At the TASK level, near-interfacial V_O (H added) in SiO2/Si(001) (Si side of interface 1, d = 0.3 Å) (remark: one site in one model; its depth differs with its charge; the same calculation in HSE06 missed its lab check) shows an ε(+1/0) − E_VBM, Si of 0.52 eV and an ε(0/-1) − E_VBM, Si of 0.96 eV.

According to HISS, a trivalent silicon center (three Si-Si back bonds) plus added oxygen near the (001) Si/HfSiO4 boundary (distance from interface 2 0.6 Å, within Si, underside (001) face adjoining HfSiO4) (remark: one site in one model; one charge is only metastable; a lower structure may be missing; the passivant also bonds to other atoms; the defect moves or rebonds away from this site; includes a wider rearrangement of the stack; the same calculation in HSE06 missed its lab check) has an ε(0/-1) − E_VBM, Si of -0.27 eV.